Relaxed structures from a DFT study of the aqueous equilibrium [MoO(OH)3(H2O)] + C3H4O4 ⇌ [MoO(C3H2O4)(OH)(H2O)2] + H2O; ligand, in any protonation state: malonate

They can include metastable forms and fragments. Learned potentials proposed many of the starting structures.

A dissolved species (3 C, 7 H, 1 Mo and 8 O atoms, doublet), relaxed in B3LYP-D4 in a continuum of water:
19
pbc="F F F"
Mo 0.364 0.946 0.498
O 1.528 -0.477 -0.271
C 1.393 -1.788 -0.282
O 2.147 -2.491 -0.94
C 0.307 -2.396 0.589
C -1.069 -1.75 0.523
O -1.124 -0.443 0.549
O -2.084 -2.438 0.492
H 0.223 -3.466 0.372
H 0.649 -2.281 1.634
O 1.446 2.285 -0.374
O 0.829 0.963 2.107
O -1.124 2.489 0.725
O -0.589 0.937 -1.682
H 2.234 1.988 -0.858
H -1.045 3.273 0.153
H -2.06 2.219 0.709
H -0.506 1.76 -2.191
H -1.52 0.67 -1.754

A dissolved species (3 C, 9 H, 1 Mo and 9 O atoms, doublet), relaxed in B3LYP-D4 in a continuum of water:
22
pbc="F F F"
Mo -1.686 -1.177 -0.13
O 4.79 0.884 -0.226
C 3.598 0.995 -0.459
O 3.103 2.124 -0.938
C 2.642 -0.164 -0.226
C 1.156 0.085 -0.385
O 0.401 -0.881 -0.02
O 0.734 1.167 -0.854
H 2.92 -0.964 -0.934
H 2.834 -0.577 0.775
O -1.423 -2.584 1.16
O -1.378 0.271 1.752
O -1.707 -1.957 -1.621
O -3.532 -1.052 0.43
O -1.862 0.805 -1.01
H -0.826 1.056 1.602
H -4.048 -0.325 0.043
H -2.23 -2.966 1.544
H -2.442 1.438 -0.555
H 2.108 2.02 -1.035
H -2.214 0.611 2.111
H -0.94 1.191 -1.025

A dissolved species (3 C, 5 H, 1 Mo and 7 O atoms, doublet), relaxed in B3LYP-D4 in a continuum of water:
16
pbc="F F F"
Mo -0.6 0.863 -0.883
O 1.161 -0.016 -0.586
C 1.545 -1.114 0.035
O 2.666 -1.57 -0.127
C 0.561 -1.749 0.999
C -0.887 -1.812 0.551
O -1.392 -0.734 -0.014
O -1.577 -2.8 0.754
H 0.574 -1.122 1.911
H 0.908 -2.751 1.272
O -1.136 0.745 -2.464
O 0.563 2.63 -0.959
O -1.749 1.945 0.199
H 1.534 2.578 -0.908
H 0.276 3.425 -0.474
H -2.448 1.482 0.694

A dissolved species (3 C, 7 H, 1 Mo and 8 O atoms, doublet), relaxed in B3LYP-D4 in a continuum of water:
19
pbc="F F F"
Mo 0.43 1.366 -1.593
O -0.797 -2.776 -0.076
C -1.179 -2.394 1.013
O -2.191 -2.959 1.672
C -0.556 -1.261 1.799
C 0.38 -0.429 0.95
O -0.205 0.259 0.02
O 1.601 -0.421 1.162
H -0.012 -1.699 2.649
H -1.357 -0.622 2.201
O 1.18 3.074 -2.068
O -1.269 2.257 -1.421
O 2.353 1.063 -0.771
O 0.353 0.391 -2.959
H 2.29 0.5 0.072
H -1.942 1.748 -0.937
H 0.537 3.78 -2.254
H -2.541 -3.712 1.157
H 2.926 1.834 -0.618

A dissolved species with 12 outer waters (3 C, 31 H, 1 Mo and 20 O atoms, doublet), relaxed in B3LYP-D4 in a continuum of water:
55
pbc="F F F"
Mo 0.735 1.123 1.291
O 1.599 -0.713 1.106
C 1.253 -1.891 1.55
O 1.918 -2.892 1.29
C 0.041 -2.024 2.457
C -1.139 -1.11 2.208
O -0.911 0.145 1.994
O -2.297 -1.546 2.256
H -0.288 -3.068 2.463
H 0.402 -1.78 3.474
O 1.945 1.822 -0.069
O 1.404 1.629 2.742
O -0.517 2.735 0.968
O -0.38 0.364 -0.639
H 2.661 1.205 -0.371
H -0.238 3.588 0.487
H -1.5 2.571 0.821
H -0.262 0.989 -1.394
H -1.35 0.178 -0.55
O 0.015 -2.267 -1.53
H 0.033 -1.338 -1.219
H 0.841 -2.398 -2.053
O 2.387 -2.726 -2.865
H 2.76 -1.925 -3.263
H 2.976 -2.931 -2.096
O -2.618 -2.611 -1.836
H -1.627 -2.556 -1.893
H -2.934 -2.875 -2.712
O 2.831 4.385 -0.048
H 3.348 4.533 -0.855
H 2.6 3.422 -0.059
O 3.75 -0.14 -0.632
H 3.626 -0.54 -1.507
H 3.155 -0.649 -0.046
O -4.064 0.698 2.858
H -3.784 1.327 2.164
H -3.511 -0.09 2.686
O 3.847 -3.344 -0.627
H 3.203 -3.106 0.082
H 4.567 -2.701 -0.528
O -2.965 -3.863 0.691
H -2.888 -3.487 -0.211
H -2.722 -3.123 1.281
O -3.007 -0.327 -0.39
H -3.001 -1.09 -1.018
H -3.03 -0.737 0.493
O -3.077 2.246 0.614
H -3.165 1.453 0.042
H -3.598 2.945 0.19
O 0.194 4.962 -0.14
H 1.182 4.877 -0.191
H -0.106 5.052 -1.058
O 0.53 2.242 -2.402
H 0.039 3.077 -2.377
H 1.138 2.284 -1.628

A dissolved species with 12 outer waters (3 C, 31 H, 1 Mo and 20 O atoms, doublet), relaxed in B3LYP-D4 in a continuum of water:
55
pbc="F F F"
Mo 1.46 -0.266 1.61
O 1.941 -2.01 0.718
C 1.416 -3.193 0.897
O 1.731 -4.145 0.185
C 0.424 -3.355 2.033
C -0.72 -2.351 2.025
O -0.425 -1.093 1.854
O -1.877 -2.735 2.199
H 0.02 -4.372 2.033
H 0.981 -3.195 2.973
O 2.92 0.617 0.672
O 2.046 -0.505 3.16
O 0.704 1.658 2.005
O 0.467 0.11 -0.463
H 3.204 0.202 -0.166
H 0.444 2.194 1.191
H -0.053 1.738 2.669
H 0.274 1.074 -0.587
H -0.35 -0.397 -0.741
O 2.093 -3.221 -2.456
H 2.338 -2.273 -2.352
H 2.119 -3.58 -1.544
O 2.661 -0.528 -2.018
H 2.762 0.047 -2.791
H 1.806 -0.264 -1.604
O 1.854 4.521 -1.162
H 2.539 4.09 -0.588
H 2.145 4.359 -2.072
O -3.692 -1.648 0.364
H -3.611 -0.734 0.709
H -3.181 -2.155 1.03
O -2.64 2.528 -0.58
H -2.716 2.011 -1.426
H -3.343 3.195 -0.602
O -0.62 -3.311 -2.773
H -0.82 -3.275 -3.72
H 0.37 -3.27 -2.714
O -1.631 -1.183 -1.419
H -1.315 -1.988 -1.905
H -2.365 -1.458 -0.817
O -2.58 0.966 -2.781
H -3.435 0.738 -3.175
H -2.255 0.128 -2.36
O 0.026 2.743 -0.258
H -0.935 2.899 -0.419
H 0.57 3.455 -0.68
O 3.514 3.265 0.591
H 4.469 3.314 0.435
H 3.305 2.296 0.622
O -2.659 0.714 1.527
H -1.859 0.151 1.477
H -2.601 1.354 0.779
O -1.341 1.842 3.63
H -1.998 1.534 2.957
H -1.58 2.76 3.829

A dissolved species with 12 outer waters (3 C, 33 H, 1 Mo and 21 O atoms, doublet), relaxed in B3LYP-D4 in a continuum of water:
58
pbc="F F F"
Mo -1.034 -1.948 -0.145
O 5.233 0.37 -1.023
C 4.047 0.303 -1.308
O 3.434 1.317 -1.898
C 3.227 -0.944 -1.038
C 1.719 -0.787 -1.033
O 1.064 -1.711 -0.449
O 1.195 0.197 -1.612
H 3.473 -1.661 -1.843
H 3.568 -1.402 -0.101
O -0.576 -3.431 0.996
O -0.358 -0.612 1.567
O -1.311 -2.664 -1.644
O -2.804 -1.825 0.677
O -1.368 0.044 -1.015
H 0.471 -0.056 1.578
H -3.525 -1.457 0.088
H -1.33 -3.841 1.473
H -1.783 0.746 -0.431
H 2.447 1.092 -1.96
H -1.043 -0.189 2.123
H -0.47 0.356 -1.304
O -2.047 -2.186 -4.977
H -2.426 -1.528 -4.352
H -2.316 -1.875 -5.854
O -2.797 0.109 2.585
H -3.343 0.041 3.381
H -2.984 -0.686 2.027
O -3.103 -0.373 -3.137
H -2.418 -0.159 -2.463
H -3.33 0.475 -3.549
O 4.046 -0.928 2.603
H 4.073 -0.997 3.569
H 4.69 -0.209 2.378
O -4.768 -0.944 -0.939
H -4.293 -0.797 -1.787
H -5.031 -0.036 -0.655
O -5.301 1.66 -0.14
H -5.549 2.223 -0.889
H -4.357 1.873 0.042
O 3.806 3.951 -0.842
H 3.098 4.517 -1.186
H 3.701 3.101 -1.315
O 3.441 2.975 1.676
H 3.531 3.428 0.799
H 3.337 3.679 2.333
O -3.138 -4.097 2.114
H -3.2 -3.232 1.638
H -3.201 -3.871 3.054
O -2.618 1.827 0.509
H -2.699 1.359 1.377
H -2.157 2.66 0.692
O 1.965 0.619 1.615
H 2.359 1.517 1.651
H 2.649 0.023 1.999
O 5.586 1.182 1.754
H 5.638 0.931 0.814
H 4.881 1.871 1.776

A dissolved species with 12 outer waters (3 C, 33 H, 1 Mo and 21 O atoms, doublet), relaxed in B3LYP-D4 in a continuum of water:
58
pbc="F F F"
Mo 0.301 -0.421 -0.445
O 5.48 3.66 -2.187
C 4.303 3.325 -2.132
O 3.375 4.014 -2.763
C 3.876 2.113 -1.326
C 2.418 1.695 -1.378
O 2.138 0.621 -0.754
O 1.58 2.397 -1.995
H 4.505 1.26 -1.626
H 4.134 2.31 -0.271
O 1.145 -1.161 1.125
O 0.087 1.449 0.899
O 0.626 -1.572 -1.639
O -1.459 -0.982 0.207
O -0.639 0.988 -1.715
H 0.614 1.424 1.74
H -2.249 -0.766 -0.35
H 0.679 -1.128 1.997
H -1.51 1.429 -1.421
H 2.486 3.562 -2.602
H -0.825 1.719 1.168
H 0.025 1.691 -1.941
O 0.063 -1.069 3.67
H -0.893 -0.957 3.465
H 0.204 -2.025 3.881
O 1.442 1.268 3.241
H 1.01 0.439 3.552
H 1.194 1.945 3.888
O -1.216 -3.62 -2.457
H -0.483 -2.982 -2.367
H -1.477 -3.785 -1.522
O -3.161 -1.997 -3.468
H -2.477 -2.637 -3.137
H -3.869 -2.546 -3.837
O -2.92 1.977 -0.993
H -3.401 1.124 -1.11
H -2.849 2.085 -0.017
O -2.436 -0.517 2.655
H -2.099 -0.769 1.752
H -3.229 -1.054 2.803
O 6.209 5.946 -3.645
H 5.908 5.155 -3.144
H 5.39 6.403 -3.888
O -2.451 2.049 1.733
H -2.588 2.754 2.383
H -2.603 1.193 2.204
O -3.768 -0.605 -1.245
H -3.626 -1.125 -2.082
H -4.538 -0.999 -0.809
O 0.938 -3.947 1.249
H 1.141 -2.992 1.124
H 0.011 -4.013 0.927
O -1.668 -3.694 0.283
H -1.645 -2.704 0.342
H -2.467 -3.972 0.755
O 0.632 -3.738 3.971
H -0.101 -4.306 4.253
H 0.734 -3.91 2.999
